First-principles data

* β-Si3N4(0001) with 6.0 OH and 6.0 NH per nm², carrying the product of O-H* + MoOF4 → O-MoOF3* + HF, reaction MoOF3* + H2 → MoHOF2* + HF, 1.50 nm² cell, gas at 10 Pa: transition-state theory on optB88-vdW//r2SCAN+rVV10 (remark: not checked against measurements; the precursor's own reaction is doubtful; the slab has a lower form) Arrhenius activation energy of the reaction from the adsorbed state (250 °C) 1.58 eV, log10 of the rate constant of the reaction from the adsorbed state in s⁻¹ (250 °C) -4.4, log10 of the reverse rate constant in s⁻¹ (250 °C) 7.7, Arrhenius activation energy of desorption of the gaseous product (250 °C) 0.61 eV, log10 of the rate constant of desorption of the gaseous product in s⁻¹ (250 °C) 10.5, log10 of the reaction probability per collision (250 °C) -17.5
* hydroxylated monoclinic ZrO2(-111) facet bearing 4.5 bridging OH groups per square nanometer, reaction O-H* + Ru(EtCp)2 → O-Ru(EtCp)* + EtCpH (Ru(EtCp)2 = bis(ethylcyclopentadienyl)ruthenium) at a full inhibitor layer of 3-hexyne (bound by hexyne + H* → C6H11*; 3.0 per nm²), 1.33 nm² surface unit cell, gas-phase pressure of 10 Pa: transition-state theory on HSE06-D3(BJ)//r2SCAN+rVV10 (remark: not checked against measurements; from a constrained structure, not a true saddle; with estimated vibrations) Arrhenius activation energy of the reaction from the adsorbed state (250 °C) 5.81 eV, log10 of the rate constant of the reaction from the adsorbed state in s⁻¹ (250 °C) -43.5, log10 of the reaction probability per collision (250 °C) -56.2
* amorphous SiO2 film surface with an areal OH density of 4.1/nm², reaction O-H* + Hf(NMe2)4 → O-Hf(NMe2)3* + HNMe2 (Hf(NMe2)4 = tetrakis(dimethylamido)hafnium) at a full inhibitor layer of dichlorodimethylsilane (bound by SiMe2Cl2 + H* → SiC2H6Cl* + HCl; 2.8 per nm²), 1.45 nm² surface unit cell, gas-phase pressure of 10 Pa: transition-state theory on HSE06-D3(BJ)//r2SCAN+rVV10 (remark: not checked against measurements; from a constrained structure, not a true saddle; one patch of a glass that a learned potential made; the slab has a lower form; with estimated vibrations) Arrhenius activation energy of the reaction from the adsorbed state (250 °C) 0.27 eV, log10 of the rate constant of the reaction from the adsorbed state in s⁻¹ (250 °C) 7.3, log10 of the reverse rate constant in s⁻¹ (250 °C) 6.0, log10 of the reaction probability per collision (250 °C) -5.7
* clean (111) surface of copper, reaction [CH3S]* + Ru(tmm)(CO)3 → [CH3S]Ru(tmm)(CO)2* + CO (Ru(tmm)(CO)3 = tricarbonyl(trimethylenemethane)ruthenium) at a full inhibitor layer of methanethiol (bound by MeSH → CH3S* + ½ H2; 6.1 per nm²), less one molecule per cell,, 1.48 nm² surface unit cell, gas-phase pressure of 10 Pa: transition-state theory on rev-vdW-DF2//r2SCAN+rVV10 (remark: not checked against measurements; an unconfirmed saddle; with estimated vibrations) Arrhenius activation energy of the reaction from the adsorbed state (250 °C) 1.73 eV, log10 of the rate constant of the reaction from the adsorbed state in s⁻¹ (250 °C) -3.6, log10 of the reverse rate constant in s⁻¹ (250 °C) 3.2, log10 of the reaction probability per collision (250 °C) -15.4
* amorphous TiO2 film surface with an areal OH density of 4.1/nm², reaction [C6H6N]* + MoO2Cl2 → Cl* + [C6H6N]MoO2Cl at a full inhibitor layer of aniline (bound by aniline + OH* → C6H6N* + H2O; 2.7 per nm²), less one molecule per cell,, 1.46 nm² surface unit cell, gas-phase pressure of 10 Pa: transition-state theory on optB88-vdW//r2SCAN+rVV10 (remark: not checked against measurements; a higher saddle may lie on the way; an unconfirmed saddle; one patch of a glass that a learned potential made; with estimated vibrations) Arrhenius activation energy of the reaction from the adsorbed state (400 °C) 0.69 eV, log10 of the rate constant of the reaction from the adsorbed state in s⁻¹ (400 °C) 8.0, log10 of the reverse rate constant in s⁻¹ (400 °C) 8.8, log10 of the reaction probability per collision (400 °C) -0.1
* clean (110) surface of tungsten, reaction MoCl5 → MoCl4* + Cl* at a full inhibitor layer of hexanethiol (bound by HexSH → C6H13S* + ½ H2; 6.1 per nm²), 1.48 nm² surface unit cell, gas-phase pressure of 10 Pa: transition-state theory on rev-vdW-DF2//r2SCAN+rVV10 (remark: not checked against measurements; each molecule is taken to wait as the bound ion; from a constrained structure, not a true saddle; the adsorbed precursor is ionized, so this holds only at about one per cell; the inhibitors move aside, over an unknown barrier; the top may be a constrained point on the way into the layer; with estimated vibrations) Arrhenius activation energy of the reaction from the adsorbed state (400 °C) 4.07 eV, log10 of the rate constant of the reaction from the adsorbed state in s⁻¹ (400 °C) -18.3
* TiN(100) (clean surface), reaction Ru(chd)(CO)3 → Ru(chd)(CO)2* + CO* (Ru(chd)(CO)3 = tricarbonyl(1,3-cyclohexadiene)ruthenium), 1.16 nm² surface unit cell, gas-phase pressure of 10 Pa: transition-state theory on rev-vdW-DF2//r2SCAN+rVV10 (remark: this method missed its lab check on sticking probabilities) Arrhenius activation energy of the reaction from the adsorbed state (250 °C) 0.62 eV, log10 of the rate constant of the reaction from the adsorbed state in s⁻¹ (250 °C) 7.7, log10 of the reverse rate constant in s⁻¹ (250 °C) 7.1, log10 of the forward rate per site in s⁻¹, ignoring the reverse reaction (250 °C) 1.6
* clean (110) surface of molybdenum, reaction Ru(EtCp)2 → C14H17Ru* + H* (by C-H scission; Ru(EtCp)2 = bis(ethylcyclopentadienyl)ruthenium) at a full inhibitor layer of butanethiol (bound by BuSH → C4H9S* + ½ H2; 5.9 per nm²), 1.54 nm² surface unit cell, gas-phase pressure of 10 Pa: transition-state theory on optB88-vdW//r2SCAN+rVV10 (remark: not checked against measurements; from a constrained structure, not a true saddle; the inhibitors move aside, over an unknown barrier; with estimated vibrations) Arrhenius activation energy of the reaction from the adsorbed state (250 °C) 4.56 eV, log10 of the rate constant of the reaction from the adsorbed state in s⁻¹ (250 °C) -31.0, log10 of the reaction probability per collision (250 °C) -44.1
* bare Ru(0001), reaction Ru(chd)(CO)3 → Ru(chd)(CO)2* + CO* (Ru(chd)(CO)3 = tricarbonyl(1,3-cyclohexadiene)ruthenium) at a full inhibitor layer of trimethoxy(propyl)silane (bound by Si(nPr)(OMe)3 → SiC6H15O3* + ½ H2; 1.9 per nm²), 1.57 nm² cell, gas at 10 Pa: transition-state theory on optB88-vdW//r2SCAN+rVV10 (remark: not checked against measurements; from a constrained structure, not a true saddle; the inhibitors move aside, over an unknown barrier; the rate leaves out the wait in a deeper state, so may be far too fast; the top may be a constrained point on the way into the layer; with estimated vibrations) Arrhenius activation energy of the reaction from the adsorbed state (250 °C) 1.45 eV, log10 of the rate constant of the reaction from the adsorbed state in s⁻¹ (250 °C) -1.9, log10 of the reverse rate constant in s⁻¹ (250 °C) -10.6, log10 of the reaction probability per collision (250 °C) -13.0
* amorphous Al2O3 with 7.2 OH per nm², carrying the product of Mo(cht)(CO)3 → Mo(cht)(CO)2* + CO, reaction Mo(cht)(CO)2* + H2 → Mo(cht)(CO)2(H2) (which leaves the surface), 1.11 nm² surface unit cell, gas-phase pressure of 10 Pa: transition-state theory on ωB97M-V//r2SCAN+rVV10 (remark: not checked against measurements; one patch of a glass that a learned potential made; the slab has a lower form) Arrhenius activation energy of the reaction from the adsorbed state (250 °C) 0.87 eV, log10 of the rate constant of the reaction from the adsorbed state in s⁻¹ (250 °C) 3.5, log10 of the reverse rate constant in s⁻¹ (250 °C) 9.0, Arrhenius activation energy of desorption of the gaseous product (250 °C) 0.97 eV, log10 of the rate constant of desorption of the gaseous product in s⁻¹ (250 °C) 9.2, log10 of the reaction probability per collision (250 °C) -9.4
* amorphous HfO2 with 6.7 OH per nm², reaction O-H* + PH2(tBu) → O-PH(tBu)* + H2 (PH2(tBu) = (tert-butyl)phosphine), 1.19 nm² cell, gas at 10 Pa: transition-state theory on ωB97M-V//r2SCAN+rVV10 (remark: r2SCAN+rVV10 missed its lab check on sticking probabilities; one patch of a glass that a learned potential made; other bonds change too; with estimated vibrations) Arrhenius activation energy of the reaction from the adsorbed state (250 °C) 2.35 eV, log10 of the rate constant of the reaction from the adsorbed state in s⁻¹ (250 °C) -11.0, log10 of the reverse rate constant in s⁻¹ (250 °C) 7.5, log10 of the reaction probability per collision (250 °C) -18.8